Simulation summary

a free-standing (001) film of 2 cation layers cut from monoclinic (P21/c) Hf0.5Zr0.5O2, Hf and Zr in alternate planes, with 2 × (O replaced by 2 F) on each face per 27 Å² cell
functional: HSE06 on r2SCAN+rVV10 geometries
remark: not checked against measurements; the k-mesh can miss a band edge
electron affinity (EA) from the bulk conduction band minimum, higher-vacuum-level face: 5.24 eV
bulk-based EA of the surface with the lower E<sub>vac</sub>: 5.14 eV

a free-standing (101) film of 8 cation layers cut from polar orthorhombic (Pca21) HfO2, polar axis c, with 1 H2O taken up on each face and 1 × (H⁺ taken off on the positive face and H⁺ added on the negative face) per 36 Å² cell
functional: r2SCAN+rVV10
remark: not checked against measurements; sensitive to the arrangement of H; the k-mesh can miss a band edge
electron affinity from the bulk CBM at the positive polar surface: 1.46 eV
bulk-based EA of the negatively polarized surface: 1.72 eV

free-standing (100) slab of antipolar orthorhombic (Pbca) ZrO<sub>2</sub> with 3 cation layers, pristine surface, indexed using lattice parameters 10.1, 5.3 and 5.1 Å
functional: HSE06 on r2SCAN+rVV10 geometries
remark: not checked against measurements; it may have no barrier to the lower form; only metastable; the k-mesh can miss a band edge
electron affinity (EA) from the bulk conduction band minimum, higher-vacuum-level face: 3.22 eV
bulk-based EA of the surface with the lower E<sub>vac</sub>: 2.85 eV

free-standing rutile (P42/mnm) TiO<sub>2</sub>(001) slab with 10 cation layers, 2 by 2 cell, each surface having taken up 4 H<sub>2</sub>O for every 84 Å²
functional: one-shot HSE06 on r2SCAN+rVV10 orbitals and geometries
remark: not checked against measurements; sensitive to the arrangement of H; one-shot gaps come out too wide in this compound; the k-mesh can miss a band edge
E<sub>ea</sub> relative to the bulk conduction-band edge (mean of both sides): 3.46 eV